Calculated properties

## H-terminated Si(111) (initially one H per surface Si) with 5.2 H atoms per nm² replaced by I, recoil ejection of I from the surface, PKA: outermost I with 1 I–Si bond to the surface, E_PKA = 3.7 eV, direction: outward normal, cell: 1.15 nm², temperature: 0 K, one trajectory
r2SCAN molecular dynamics results
strongest attractive force pulling the iodine atom back towards the surface: 1.91 eV/Å
displacement of I along the outward surface normal at the maximum restoring force: 0.75 angstrom
ejection angle from the surface normal as the I clears the surface: 5 °
lateral translational energy of I upon detachment from the surface: 0.00 eV
slab kinetic energy as the I atom clears the surface: 0.75 eV
greatest atomic displacement in the substrate at the instant the recoiling I escapes: 0.18 angstrom